Simulation summary

| crystal | space group | system | theory | remark | maximum atom-resolved spin moment [Bohr magnetons] |
|---|---|---|---|---|---|
| P$_{2}$S$_{6}$V | R3 | 2D sheet, 1 monolayer | HSE06+D3(BJ) | doubtful: the run may have ended in a false, metastable or unconverged electronic or spin state | 1.659 |